Computed values

When orthorhombic WDyN3 [Pna2_1] is calculated with HSE06 (remark: 4f levels left out), the computed band-gap energy is 2.12 eV.
When monoclinic NiTc9 [P2_1/m] is calculated with r2SCAN, the ρ_calc is 11.29 g/cm^3, the signed distance to the hull of all other phases (positive above) is 18 meV atom⁻¹ and the DOS at the Fermi level is 0.84 per eV per atom.
In experiments on Al2S3 (P61), the cohesive energy is 4.59 eV per atom (heats of formation). In experiments on Al2S3 (wurtzite), the density is 2.55 g/cm³. We ran r2SCAN on orthorhombic aluminium sulphide [Imm2] and found that its ρ_calc is 2.27 g/cm^3 and its atomisation energy per atom is 4.45 eV per atom.
When rhombohedral InC3Te [R-3m] is calculated with HSE06, the computed direct band gap is 0.08 eV.
We ran r2SCAN+rVV10 on monoclinic Zn2BF4As [C2] and found that its ρ_calc is 3.77 g/cm^3, its signed distance to the hull of all other phases (positive above) is 11 meV atom⁻¹ and its atomisation energy per atom is 4.11 eV per atom.
We ran r2SCAN on tetragonal lanthanum oxyselenide [I4/mmm] and found that its formation energy from the elements is -3.39 eV per atom.
We ran anisotropic Eliashberg theory in r2SCAN on monoclinic Zr6N5 [C2/m] (spin-orbit: if heavy) and found that its anisotropic Eliashberg T_c (r2SCAN, with any spin-orbit correction) is 6.7 K.
We ran Boltzmann equation in r2SCAN on Ag2CuAsS4 [Pc] and found that its ratio of coherence conductivity κ_c to total lattice thermal conductivity κ_L at room temperature (BTE with the r2SCAN functional) is 33.00 %, its lattice thermal conductivity anisotropy ratio κ_max/κ_min at room temperature (BTE, r2SCAN) is 1.29, its lattice thermal conductivity along the least conductive direction at room temperature (BTE, r2SCAN) is 0.38 W/m-K, its average phonon linewidth-to-frequency ratio at room temperature from the Boltzmann transport equation with r2SCAN is 6.70 % and its average lattice thermal conductivity at room temperature (r2SCAN) is 0.44 W/m-K.
When Ca5Ga6O14 [Cmc21] is calculated with r2SCAN, the computed direct band gap is 3.83 eV.
We ran r2SCAN+U on tetragonal Cu2Si2O5 [I4/mmm] and found that its V/N is 16.6 Å³ per atom.
We ran r2SCAN with the coupling to phonons on monoclinic NbTiHf3N5 [Cm] and found that its r2SCAN Sommerfeld coefficient is 11.18 mJ/(mol K²).
When triclinic In3AuTe5 [P1] is calculated with r2SCAN+rVV10, the formation energy from the elements is -0.35 eV per atom.
In experiments on P4O10 (phase not stated), the formation enthalpy is -2984 kJ/mol (298 K, relative to white P). When P2O5 [C2/c] is calculated with r2SCAN, the formation energy from the elements is -2.05 eV per atom.
We ran r2SCAN+rVV10 on Mg2ScS3 [P-3m1] and found that its ρ_calc is 3.00 g/cm^3, its signed distance to the hull of all other phases (positive above) is 12 meV atom⁻¹, its atomisation energy per atom is 4.69 eV per atom and its DOS at the Fermi level is 0.18 per eV per atom.
When tetragonal SnGa2CdP4(211) [P-42m] is calculated with r2SCAN, the γ_surf is 0.84 J/m^2.
When monoclinic Zr4ZnN6 [C2/m] is calculated with PBEsol, the compression modulus is 174 GPa.
We ran HSE06 on tetragonal SnMgP2 [P4_12_12] and found that its computed direct band gap is 2.13 eV.
We ran PBEsol on orthorhombic Pd2Rh2Sr3Ba2Ge4H5F [Imm2] and found that its ρ_calc is 6.00 g/cm^3 and its DOS at the Fermi level is 0.22 per eV per atom.
We ran r2SCAN, from the Fermi surface on hexagonal In3Ti5 [P6_3/mcm] and found that its mean free-carrier plasma frequency ω_pl is 1.19 eV.
We ran r2SCAN, for the best-conducting or the mean polarisation on tetragonal Bi2Li4O [I4/mmm] and found that its first plasmon energy E_p (best-conducting or mean polarisation) is 3.84 eV.
When monoclinic In2Cs2TeS3 [Cm] is calculated with Meep, on r2SCAN+rVV10 with the gap of HSE06, the polarization extinction ratio (PER) of the wire grid at 193 nm is 31.2 dB and the wire-grid polarizer transmittance at 193 nm is 27 %.
We ran the Boltzmann equation for a metal (on r2SCAN's electron-phonon coupling, with PBEsol's spin-orbit correction) on tetragonal ReWV2 [P4/mmm] and found that its r2SCAN electron mean free path at room temperature, including any spin-orbit correction is 19.8 nm, its phonon-limited electrical resistivity at room temperature is 5.09 μΩ cm, its ρ(300 K) for 8 nm × 8 nm wire (r2SCAN, SOC-corrected where applicable) is 18.8 μΩ cm, its electron transport relaxation time τ_tr at room temperature (Drude model, r2SCAN, incl. any SOC correction) is 22.4 fs, its ratio of worst-direction to best-direction resistivity in r2SCAN, after any SOC correction is 1.03 and its ρ_ph(300 K) along the best-conducting direction (r2SCAN, SOC-corrected where applicable) is 5.03 μΩ cm.
When tetragonal Cu4SiAsSe4 [I-4] is calculated with r2SCAN, from the optical spectrum, the Drude plasma frequency is 2.30 eV.
When MgAlPS [R3m] is calculated with r2SCAN, the ρ_calc is 2.21 g/cm^3, the signed distance to the hull of all other phases (positive above) is 64 meV atom⁻¹ and the atomisation energy per atom is 4.06 eV per atom.
When monoclinic HgCu2Rb4O4 [C2/m] is calculated with r2SCAN+U, the ρ_calc is 4.87 g/cm^3.
We ran r2SCAN on tetragonal Zn4Rb3As4Br [P4/mmm] and found that its V/N is 25.9 Å³ per atom.
When hexagonal ZrHfN2 [P6_3/mmc] (spin-orbit: if heavy) is calculated with the Boltzmann equation for a metal (on r2SCAN's electron-phonon coupling, with PBEsol's spin-orbit correction), the r2SCAN electron-phonon resistivity at room temperature, SOC-corrected where applicable is 39.20 μΩ cm, the phonon-limited resistivity along the most conductive direction at room temperature is 22.97 μΩ cm, the maximum-to-minimum directional resistivity ratio is 2.64, the r2SCAN electron mean free path at room temperature, including any spin-orbit correction is 23.1 nm, the electron transport relaxation time τ_tr at room temperature (Drude model, r2SCAN, incl. any SOC correction) is 44.6 fs and the ρ(300 K) for 8 nm × 8 nm wire (r2SCAN, SOC-corrected where applicable) is 56.4 μΩ cm.
When KLa3Lu2Ti2O12 [Pn-3] is calculated with PBE0, the high-frequency relative permittivity is 4.45, the frequency of the softest optical mode at the Brillouin-zone center is -49 cm⁻¹ and the highest Γ-point phonon frequency including LO–TO splitting is 760 cm⁻¹.
We ran r2SCAN on tetragonal Mg35BiO36 [I4/mmm] and found that its ρ_calc is 3.93 g/cm^3, its signed distance to the hull of all other phases (positive above) is 88 meV atom⁻¹, its atomisation energy per atom is 5.12 eV per atom and its DOS at the Fermi level is 0.15 per eV per atom.
When monoclinic W6O15N [P2/m] is calculated with r2SCAN, the minimum plasma frequency over polarization directions is 0.88 eV, the intermediate principal plasma energy normalized to the largest is 0.65, the solar absorptance α_s (flat surface) is 59 %, the daylight transmittance at a film thickness of 200 nm is 5 %, the −ε_1/ε_2 at 555 nm is 0.00 and the R at 555 nm is 13 %.
When monoclinic AgCaI3(001) [C2/m] is calculated with r2SCAN, the E_vac − E_VBM is 6.66 eV.
We ran r2SCAN+U on monoclinic VCrGaO4Br [C2/m] and found that its net magnetization is 0.00 μB/atom.